Computed values

1. SiH₃Cl on Si-precovered (13.7 nm⁻²), Si-terminated NbSi₂(10-12), surface cell area 1.53 nm²: rev-vdW-DF2 (remark: the layer has a lower arrangement that the search missed) r(Si–H) within the adsorbate 1.49 Å, r(Si–Cl) within the adsorbate 2.08 Å
2. SiH₄ adsorbed on a (211) iridium surface already carrying 1.6 acetylacetonate groups per square nanometer, 1.82 nm² cell, acac: acetylacetonate: rev-vdW-DF2 (remark: the layer rearranges into a lower form than its reference; it may split as it lands; the search may have missed a lower arrangement of the layer) r(Si–H) within the adsorbate 1.49 Å